- uncovered, distorted (100) face of TaN in its cubic phase, Ti atom (bonded to 4 Cl, and to N and 2 Ta of the surface) of intact adsorbed TiCl4, surface coverage 0.65 nm⁻²: r2SCAN+rVV10 (remark: the thin slab distorts; the surface is metastable, as it has a lower form) shortest Ti–Cl bond length 2.39 Å, length of the longest titanium–chlorine bond 2.47 Å, adsorbate–surface Ti–N bond length 2.03 Å, adsorbate–surface Ti–Ta bond length 2.79 Å, height along the surface normal, measured from the adsorbate-free slab's topmost heavy atom 1.4 Å